Simulation summary

## monoclinic copper selenate (CuSeO4) [C2/c, no. 15]
r²SCAN results
n-type DOS effective mass: 5.6 m_0
conduction band effective density of states Nc at 300 K: 3.4e+20 per cm³
gap to the next-higher conduction band in the same spin channel: 0.00 eV
spin splitting between the conduction band edges: 1.46 eV
effective mass of holes: 2.7 m_0
mh* (DOS): 1.7 m_0